DFT results

An O vacancy (charge +1; the missing O was bonded to 1 In and 3 Zn; nearest metals Zn at 1.5 Å, Zn at 2.1 Å, In at 2.5 Å, Zn at 3.5 Å and Ga at 3.6 Å) in amorphous 2:1:2 indium-gallium-zinc oxide was studied in r²SCAN (remark: not checked against measurements; a learned potential made the glass; it may ionize in a larger cell; this form is never the stable one in HSE06), where its square root of the second central moment of the full EPR spectrum due to In, Ga and H hyperfine interactions equals 40.4 mT, its standard deviation of the complete electron paramagnetic resonance line shape from hyperfine coupling to all indium, gallium and hydrogen nuclei but the single largest contributor equals 18.6 mT and its spin participation ratio (as a fraction of a cell of about 160 atoms) equals 0.066. Within RPBE//rev-vdW-DF2, the Co(0001)-mediated dissociation SiH₂N(C(CH₃)(NCH(CH₃)₂))(CH(CH₃)₂)_ad → SiHN(C(CH₃)(NCH(CH₃)₂))(CH(CH₃)₂)_ad + H_ad (remark: the barrier may be far too high, as the path may not begin at the reactant's lowest pose) is found to have an activation barrier relative to the adsorbed reactant of 1.16 eV. H-doped perovskite BaTiO₃ (2 interstitial H, 1 Ba-site vacancy in 8 formula units) (lowest arrangement found, stress-free, space group P1) was studied in r2SCAN+rVV10 (remark: not checked against measurements), where its average bond length at the Ba sites equals 2.826 Å, its shortest Ba–X bond (X = any bonded atom) equals 2.701 Å, its Ba effective coordination number equals 11.8, its maximum Ba displacement from the ideal position equals 0.15 Å, its average bond length at the Ti sites equals 1.933 Å and its shortest Ti–X bond (X = any bonded atom) equals 1.818 Å. An O atom (bonded to 2 Ga and 1 Zn; 3.28 Å from the defect) at interstitial H (charge +1; as a hydroxyl; nearest metals Zn at 2.4 Å, Ga at 2.5 Å, Zn at 2.7 Å, Zn at 3.3 Å and Zn at 3.3 Å) in InGaZnO₄ in a low-density amorphous state at 4.75 g/cm³ was studied in HSE06 on r2SCAN geometries (remark: such values missed their lab check; a learned potential made the glass; includes a lasting rearrangement of the glass; the sign means little, as η is near 1), where its C_Q (e²qQ/h) of ¹⁷O equals -5.18 MHz.